We ran r2SCAN on Ni substituting for Rh in TaRhCo2 [P4/mmm] (25% Ni) (remark: doubtful: the average over energy may be far from the value at the Fermi level itself, and can even change the other way) and found that its density of states within about 0.4 eV of the Fermi level is 0.776 states/eV per atom.

We ran AM05 on PbBiSbO6 [P312] and found that its energy of mixing from PbSb2O6 and PbBi2O6 in the P-31m structure is 4.266 meV/atom.

We ran optB88-vdW on the neutral carbon interstitial in Y-Pd-Cu compound Y3Pd8Cu [Cm] (36-atom cell, from the pure elements) (remark: doubtful: it includes the strain energy of another functional's geometry) and found that its formation energy is 1.14 eV.

We ran LDA on an isolated sheet of titanium manganese sulfide (TiMnS4) [P2/m] (1 layer) and found that its density of states within about 0.2 eV of the Fermi level is 0.291 states/eV per atom, its spin polarisation near the Fermi level is -40.57 % and its largest spin moment on one atom is 2.604 μB.

We ran HSE06 on a (1 0 0)-oriented surface of indium gold antimonide (InAu5Sb2) [P21/m] (9.7 Å film) and found that its density of states within about 0.2 eV of the Fermi level is 0.321 states/eV per atom.

When lanthanum silicide (La4Si3) [I-43d] is calculated with LDA, the density of states within about 0.4 eV of the Fermi level is 0.641 states/eV per atom.

When Co2PtNi6 [C2/m] is calculated with PBEsol, the volume is 11.0 Å³/atom.

We ran OFR2 on zinc replacing titanium in zirconium titanium selenide (ZrTiSe4) [P2/m] (1 in 4) and found that its density of states within about 0.4 eV of the Fermi level is 0.368 states/eV per atom.

When a (100) film of Hf4Se (about 8 Å thick, with Sn for the outermost Hf) is calculated with HSE06, the density of states within about 0.2 eV of the Fermi level is 0.633 states/eV per atom.

When CuAsSe2 (1 0 0) [Pna21] (11.4 Å film) is calculated with r2SCAN+D3(BJ), the computed smallest direct gap is 0.774 eV.

We ran PBEsol on the neutral iron vacancy in lanthanum ferrite [Imma] (40-atom cell, from the pure elements) (remark: doubtful) and found that its formation energy is 1.06 eV.

We ran SevenNet-0 (machine-learned potential) on SnBa4GeO8 [Pm] and found that its highest zone-centre vibration of the computed cell is 672.6 cm⁻¹ and its energy of mixing from Ba2GeO4 and Ba2SnO4 in the Ama2 structure is 4.777 meV/atom.